First-principles data

| crystal | space group | functional | density [g/cm³] | energy above competing phases [meV/atom] | cohesive energy [eV/atom] | states at Fermi level [per eV per atom] |
|---|---|---|---|---|---|---|
| tetragonal EuRuSi | P4/nmm | r2SCAN | 7.48 | -48 | 5.11 | 0.68 |